| Formula | Symmetry | Theory | Remark | Energy of formation [eV/atom] | experiment |
|---|---|---|---|---|---|
| Ag2 Mg1 Sr1 Zn2 | P-3m1, No. 164 | PET-OMAD-S (machine-learned potential) | - | -0.22 | - |
| ZrHfTiO | Immm | HSE06 | - | -1.45 | - |
| InAsO4 | Cmcm | PBEsol | - | -1.46 | InAsO4 (phase not stated): formation enthalpy = -233.8 kcal/mol (298 K) |
| Co1 Ni1 O3 | R-3, No. 148 | HSE06 | - | -1.11 | - |
| Sn2 Ta1 V1 | I4mm, No. 107 | MS-B86bl | - | -0.01 | - |
| Au2 Ni2 Sb1 Sn1 | I4mm, No. 107 | LDA | doubtful: it includes the strain energy of another functional's geometry | -0.12 | - |
| Cd3 Hg3 S2 Se4 | P3m1, No. 156 | PBEsol | - | -0.39 | - |
| Au1 B1 Ti1 | Cmcm, No. 63 | r2SCAN | - | -0.72 | - |
| Al3 C3 Ta5 Zr1 | Cm, No. 8 | PBEsol | - | -0.61 | - |
| Al5 As1 N4 | I-4m2, No. 119 | r²SCAN-L | - | -1.15 | - |
| Na3ClF2 | P-3m1 | PBEsol | - | -2.36 | - |
| C3 Cr1 Ti1 W1 | P3m1, No. 156 | SevenNet-l3i5 (machine-learned potential) | - | -0.24 | - |
| Ge4 Hf3 V4 Zr1 | I4mm, No. 107 | PBEsol | - | -0.70 | - |
| CuInSn | Ima2 | r²SCAN+rVV10 | - | 0.03 | - |
| O8 Si3 Ti1 | P-4, No. 81 | r2SCAN | - | -3.04 | - |
| Zr2AuGa | P4/mmm | AM05 | - | -0.59 | - |
| Nb1 Ru2 Zr1 | Fm-3m, No. 225 | PBEsol | - | -0.39 | - |
| Cu1 Hf3 Ru2 | P4/mmm, No. 123 | HSE06 | doubtful: it includes the strain energy of another functional's geometry | -0.68 | - |
| Cu2 Ta1 | I4/mmm, No. 139 | PBEsol | - | 0.09 | - |
| Co2 Si2 Ti1 | I4/mmm, No. 139 | HSE06 | - | -0.46 | - |
| Ca1 H1 N1 | I4mm, No. 107 | r2SCAN | - | -0.88 | - |
| Ru4NiAl5 | P4/mmm | optB88-vdW | - | -0.67 | - |
| Al3 Au5 Pd1 Zr3 | Imm2, No. 44 | r2SCAN | - | -0.64 | - |
| Ga1 Ni6 Ta1 | P4/mmm, No. 123 | BEEF-vdW | - | -0.36 | - |